{"compound": "aqueous-phase scission of the silicon–oxygen bond in Si(OH)3-OSi(OH)3 (a molecular model for SiO2) by H3PO4", "system": "associative pathway, 6 additional explicit waters, etchant concentration 1 mol/L", "method": "ωB97M-V/SMD//B3LYP-D4", "remark": "this method missed its lab check", "gas-phase electronic part of the Gibbs energy barrier at 25 °C [kJ/mol]": -45.0, "continuum solvation part of the Gibbs energy barrier at 25 °C [kJ/mol]": 32.5, "zero-point part of the Gibbs energy barrier at 25 °C [kJ/mol]": 13.0, "thermal enthalpy part of the Gibbs energy barrier at 25 °C [kJ/mol]": -8.8, "entropic (-TΔS) part of the Gibbs energy barrier at 25 °C [kJ/mol]": 77.0}
{"compound": "oxidative attack of H2SO5 on the Si–Si bond of SiH2F–SiH3 (a cluster representing silicon) in water", "system": "extra explicit H2O: 3, etchant: 1 M and preassociated, oxidation: multistep", "method": "ωB97M-V/SMD//B3LYP-D4", "remark": "this method missed its lab check", "gas-phase electronic part of the Gibbs energy barrier at 25 °C [kJ/mol]": 71.1, "continuum solvation part of the Gibbs energy barrier at 25 °C [kJ/mol]": -22.6, "zero-point part of the Gibbs energy barrier at 25 °C [kJ/mol]": -5.7, "thermal enthalpy part of the Gibbs energy barrier at 25 °C [kJ/mol]": 1.0, "entropic (-TΔS) part of the Gibbs energy barrier at 25 °C [kJ/mol]": 47.7}